When the reaction B-O + HBr → B-Br + H-O of one molecule with one B-O bond in Si28B6P4O75 model of BPSG with three B and two P for every 14 Si (at one 1.35 Å bond picked for a low product, with the attacked B bonded to 3 O, and the leaving O to 1 B and 1 Si at an angle of 134° to the bond, before the molecule comes) is calculated with r²SCAN+rVV10 (remark: the glass is a bond-switching model), the Bader charge on B at the site of attack is 2.44 e and the q_Bader(leaving O) is -1.61 e.